First-principles data

Formula & Symmetry & Case & Method & Mean width of the phonons, as a share of their frequency, at 300 K by the Boltzmann equation in r2SCAN, with one element's mass changed [%] & Share of the lattice thermal conductivity that is tunnelling between modes at 300 K by the Boltzmann equation in r2SCAN, with one element's mass changed [%] & Share of the heat-carrying phonons' scattering that is by four-phonon collisions at 300 K by the Boltzmann equation in r2SCAN, with one element's mass changed [%] & Free path beyond which half of the heat is carried at 300 K by the Boltzmann equation in r2SCAN, with one element's mass changed [nm] \\
\hline
NiOsO$_4$ & Cmmm, #65 & temperature: 300, mass of: Os, mass: 58.7 & Boltzmann equation in r2SCAN, with Os's mass set to 58.7 & 1.13 & 1.06 & 2.9 & 37.7 \\